DFT results

crystal & symmetry & functional & remark & result \\
\hline
Nb2PdS5 (niobium palladium sulfide) & C2/m, No. 12 & r2SCAN & - & Bader volume averaged over Pd sites 17.3 Å³; Bader volume averaged over Nb sites 12.3 Å³; Bader volume averaged over S sites 22.4 Å³ \\
Sc5GaSi2 & I4/mcm & r2SCAN & - & principal component of the electric field gradient at the gallium site 0.84 ×10²¹ V/m²; η of the EFG at Ga 0.00; size of the Ga NMR quadrupolar coupling C_Q 3.47 MHz; highest Ga NQR frequency 1.74 MHz; principal component of the electric field gradient at the silicon site 2.58 ×10²¹ V/m²; η of the EFG at Si 0.33 \\
Na5AlO4 (sodium aluminum oxide) & Pbca, No. 61 & HSE06 & - & computed minimum direct energy gap 4.17 eV; computed fundamental gap including spin–orbit effects 4.17 eV \\
BiLa3NSe & P21/m, No. 11 & r2SCAN+rVV10 & - & lightness (L*) 62; a* value 0.00; b* (CIELAB color) -1; C* (CIELAB color) 1 \\
ordered CrSe1.5S0.5 & P3m1, No. 156 & r2SCAN+rVV10 & - & max. atomic-sphere spin moment m_s 2.11 Bohr magnetons \\
ErMnSi & Pnma & r2SCAN & 4f moments left out & slope of ln(magnetic moment) vs. ln(volume) 0.73; incompressibility K 87.9 GPa \\
HgK2Po & Fm-3m, No. 225 & r2SCAN+rVV10 & - & ΔE(VB1–VB2) 0.42 eV \\
CuO2SeSr2 & P4/mmm, No. 123 & r2SCAN shifted to the HSE06 gap & - & computed optical absorption onset relative to E_g 0.61 eV; photon energy at which the direct absorption coefficient reaches 10 μm⁻¹ 2.59 eV; α_direct at λ = 589 nm 0.11 per μm; η_max of an ideal 0.5 μm thick solar cell (direct transitions only) 11.1 % \\
AlCNb2 MAX phase & P63/mmc, No. 194 & r2SCAN & - & lightness (L*) 72; a* value 6; b* (CIELAB color) -2; C* (CIELAB color) 6 \\
C10H14F6N2O4V2 & P-1 & HSE06 & - & computed E_g 2.5 eV \\
intermetallic Sc2Mg3In & Fmmm, No. 69 & r2SCAN & - & first-neighbor distance r(Mg–In) 2.84 Å; Mg–Mg nearest-neighbor distance 2.84 Å; Sc–Sc nearest-neighbor distance 3.20 Å \\
CaMnF4 & C2/c & r2SCAN+U shifted to the HSE06 gap & - & photon energy at which the direct absorption coefficient reaches 1 μm⁻¹ 6.82 eV; computed optical absorption onset relative to E_g 1.45 eV; photon energy at which the direct absorption coefficient reaches 10 μm⁻¹ 9.04 eV; α_direct at λ = 589 nm 0.00 per μm; η_max of an ideal 0.5 μm thick solar cell (direct transitions only) 0.0 % \\
As2Ba5OS & Cmc21, No. 36 & r2SCAN+rVV10 shifted to the HSE06 gap & - & n(0) 2.62; high-frequency dielectric constant ε_∞ 6.87; refractive index at 589 nm 3.01; birefringence Δn at long wavelengths 0.046; double refraction for 589 nm light 0.241; photon energy at which the direct absorption coefficient reaches 1 μm⁻¹ 1.19 eV \\
NiAl2Cl8 (nickel aluminum chloride) & C2/c, No. 15 & r2SCAN+U+rVV10 & - & bulk modulus B_0 13 GPa \\
intermetallic Ca2PdCu3Sn4 & P-4m2, No. 115 & r2SCAN & - & Ca 3d contribution to N(E_F) in states per eV per Ca atom 0.37; Pd 4d contribution to N(E_F) in states per eV per Pd atom 0.31; Cu 3d contribution to N(E_F) in states per eV per Cu atom 0.12; Sn 5s contribution to N(E_F) in states per eV per Sn atom 0.073; Sn 5p contribution to N(E_F) in states per eV per Sn atom 0.52 \\
CaLaGa3S7 (calcium lanthanum gallium sulfide) & P21, No. 4 & r2SCAN & - & bulk modulus B_0 53 GPa \\